When the band of the rock of GeH3 bonded to Ge (2 modes per cell) at the reacting site before the step GeH3* → GeH* + H2(g) (at the two atoms of one dimer (Ge-GeH3 and Ge-H)) on otherwise H-terminated Ge(001)-2×1 (2.6 nm² cell) is calculated with r²SCAN+rVV10 (remark: not checked against measurements), the out-of-plane IR intensity per cell is 0.6 km/mol.